{"compound": "BaPt2Cd4 intermetallic", "space_group": "P42/mnm", "method": "hybrid DFT (HSE06)", "density of electronic states g(E) within roughly 0.4 eV on either side of the Fermi level [states/eV per atom]": 0.287}
{"compound": "U3Pd2PtIn3 intermetallic", "space_group": "P-6", "method": "r2SCAN+SOC", "density of electronic states g(E) within roughly 0.4 eV on either side of the Fermi level [states/eV per atom]": 1.118, "largest single-site spin moment (m_max) [μ_B]": 2.306, "maximum on-site orbital magnetic moment (absolute value) [μ_B]": 1.262}
{"compound": "Mo2CaGe2C", "space_group": "P4/mmm", "system": "B on the C site, 1/4 substitution", "method": "DFT-PBEsol", "density of electronic states g(E) within roughly 0.4 eV on either side of the Fermi level [states/eV per atom]": 0.474}
{"compound": "yttrium nickel gold arsenide Y2Ni4AuAs3", "space_group": "P-4m2", "system": "neutral vacancy on the Y sublattice, 30-site supercell", "method": "DFT-PBEsol", "density of electronic states g(E) within roughly 0.4 eV on either side of the Fermi level [states/eV per atom]": 0.638}